Calculated properties

| crystal | system | method | remark | electron energy at the ionization cross section maximum [eV] |
|---|---|---|---|---|
| gaseous SiHF2I | name: difluoroiodosilane | binary-encounter-Bethe (BEB) theory on G0W0 levels//ωB97X-D3(BJ) | not checked against measurements | 74 |
| gaseous Se(NH2)(NEtMe) | name: amido(ethylmethylamido)selenium | binary-encounter-Bethe (BEB) theory on G0W0 levels//ωB97X-D3(BJ) | not checked against measurements | 70 |
| gaseous Ga(SiH3)2 | name: bis(silyl)gallium | binary-encounter-Bethe (BEB) theory on G0W0 levels//ωB97X-D3(BJ) | not checked against measurements | 57 |
| gaseous TePh2 | name: diphenyltellurium | binary-encounter-Bethe (BEB) theory on Hartree-Fock orbitals with an ωB97M-V threshold | not checked against measurements | 69 |
| gaseous Sb(OMe)3 | name: trimethoxoantimony | binary-encounter-Bethe (BEB) theory on G0W0 levels//ωB97X-D3(BJ) | not checked against measurements | 79 |
| gaseous CF3I | name: trifluoroiodomethane | binary-encounter-Bethe (BEB) theory on G0W0 levels//ωB97X-D3(BJ) | not checked against measurements | 86 |
| gaseous Mg(NEtMe)(OH) | name: (ethylmethylamido)(hydroxo)magnesium | binary-encounter-Bethe (BEB) theory on G0W0 levels//ωB97X-D3(BJ) | not checked against measurements | 72 |
| gaseous GaMe(NH3) | name: ammine(methyl)gallium | binary-encounter-Bethe (BEB) theory on G0W0 levels//ωB97X-D3(BJ) | not checked against measurements | 68 |
| gaseous AlMeBr | name: bromo(methyl)aluminium | binary-encounter-Bethe (BEB) theory on G0W0 levels//ωB97X-D3(BJ) | not checked against measurements | 58 |
| gaseous MgCp(vinyl) | name: (cyclopentadienyl)(vinyl)magnesium | binary-encounter-Bethe (BEB) theory on Hartree-Fock orbitals with an ωB97M-V threshold | not checked against measurements | 69 |
| gaseous Al(OAc)2 | name: bis(acetato)aluminium | binary-encounter-Bethe (BEB) theory on G0W0 levels//ωB97X-D3(BJ) | not checked against measurements | 84 |
| gaseous Hthd | name: 2,2,6,6-tetramethyl-3,5-heptanedione (enol) | binary-encounter-Bethe (BEB) theory on G0W0 levels//ωB97X-D3(BJ) | not checked against measurements | 77 |
| gaseous AlMeI2 | name: diiodo(methyl)aluminium | binary-encounter-Bethe (BEB) theory on G0W0 levels//ωB97X-D3(BJ) | not checked against measurements | 56 |
| gaseous InCl2(PH3) | name: dichloro(phosphine)indium | binary-encounter-Bethe (BEB) theory on G0W0 levels//ωB97X-D3(BJ) | not checked against measurements | 66 |
| gaseous Htfac | name: trifluoroacetylacetone (enol) | binary-encounter-Bethe (BEB) theory on G0W0 levels//ωB97X-D3(BJ) | not checked against measurements | 96 |
| gaseous SeEtCl | name: chloro(ethyl)selenium | binary-encounter-Bethe (BEB) theory on G0W0 levels//ωB97X-D3(BJ) | not checked against measurements | 66 |
| gaseous AsH2(OH) | name: hydroxyarsine | binary-encounter-Bethe (BEB) theory on G0W0 levels//ωB97X-D3(BJ) | not checked against measurements | 71 |
| gaseous GaH2Ph | name: dihydrido(phenyl)gallium | binary-encounter-Bethe (BEB) theory on G0W0 levels//ωB97X-D3(BJ) | not checked against measurements | 71 |
| gaseous AlCl2(Me-amd) | name: dichloro(N,N'-dimethylacetamidinato)aluminium | binary-encounter-Bethe (BEB) theory on G0W0 levels//ωB97X-D3(BJ) | not checked against measurements | 72 |
| gaseous PbBr3 | name: lead tribromide | binary-encounter-Bethe (BEB) theory on G0W0 levels//ωB97X-D3(BJ) | not checked against measurements; too low, as an outer core shell is left out | 57 |
| gaseous SbCl2(NEtMe) | name: dichloro(ethylmethylamido)antimony | binary-encounter-Bethe (BEB) theory on G0W0 levels//ωB97X-D3(BJ) | not checked against measurements | 68 |
| gaseous SiMe3(iPr) | name: isopropyltrimethylsilane | binary-encounter-Bethe (BEB) theory on G0W0 levels//ωB97X-D3(BJ) | not checked against measurements | 70 |
| gaseous SiH2ClBr | name: bromochlorosilane | binary-encounter-Bethe (BEB) theory on G0W0 levels//ωB97X-D3(BJ) | not checked against measurements | 64 |
| gaseous ZnCl(OAc) | name: (acetato)chlorozinc | binary-encounter-Bethe (BEB) theory on G0W0 levels//ωB97X-D3(BJ) | not checked against measurements | 90 |
| gaseous CH2Ph | name: benzyl radical | binary-encounter-Bethe (BEB) theory on G0W0 levels//ωB97X-D3(BJ) | not checked against measurements | 71 |
| gaseous InMe(Me-amd) | name: (N,N'-dimethylacetamidinato)(methyl)indium | binary-encounter-Bethe (BEB) theory on G0W0 levels//ωB97X-D3(BJ) | not checked against measurements | 73 |
| gaseous CaF2 | name: calcium difluoride | binary-encounter-Bethe (BEB) theory on G0W0 levels//ωB97X-D3(BJ) | not checked against measurements | 94 |
| gaseous SbCl3(thf) | name: trichloro(tetrahydrofuran)antimony | binary-encounter-Bethe (BEB) theory on Hartree-Fock orbitals with an ωB97M-V threshold | not checked against measurements | 74 |
| gaseous BH3(PMe3) | name: trihydrido(trimethylphosphine)boron | binary-encounter-Bethe (BEB) theory on G0W0 levels//ωB97X-D3(BJ) | not checked against measurements | 68 |
| gaseous CO2 | name: carbon dioxide | binary-encounter-Bethe (BEB) theory on G0W0 levels//ωB97X-D3(BJ) | not checked against measurements | 102 |